DFT results

Within HSE, an yttrium interstitial defect (Yᵢ) in diamond cubic Si (space group Fd3̄m, #227) (ground-state structure at each charge state q) (remark: the spin is unsure; a charge isn't stable at this strain) is found to have an ε(+1/0) − E_VBM at +2% (001) biaxial strain, lowest-energy orientation of 0.848 eV.